First-principles data

compound; space group; functional; energy separation between the two highest valence bands [eV]
CaTlPS₄; P2₁/m; r²SCAN+rVV10; 0.10
LiCs₂H₃; Cmcm; r2SCAN; 0.00
Cs3CdH5; I4/mcm; r2SCAN; 0.98
Cs2K2B10O17; C2/c; r2SCAN; 0.02
Y2SnI2; R-3m; r²SCAN+rVV10; 0.00
NH₄Be(NH₃)F₃·NH₃; P2₁2₁2₁; r²SCAN+rVV10; 0.00
C₁₃H₁₀ClNO; P1̄; r²SCAN+rVV10; 0.01
CsTlTe2; I4/mcm; r²SCAN+rVV10; 0.00
SrPtF6; R-3; r2SCAN; 0.00
BaBiO₅As; C2/m; r2SCAN; 0.15
GaMgLa₃Se₇; P6₃; r²SCAN+rVV10; 0.03
C₇H₈N₂O₈; P1̄; r²SCAN+rVV10; 0.00